DFT results

compound	case	method	remark	vertical distance between the nearest atomic planes of adjacent layers [Å]	dipole potential step (upper vacuum relative to lower vacuum) [mV]	interlayer shear mode (SM) frequency for rigid layers [1/cm]	rigid-layer breathing mode frequency [1/cm]
bilayer of GaSe-type In2SeTe (Se-In-In-Te from the bottom) in AbbA BaaB stacking	sites lettered from the bottom, anions in capitals	LDA	not checked against measurements	3.051	450.3	12.0	24.1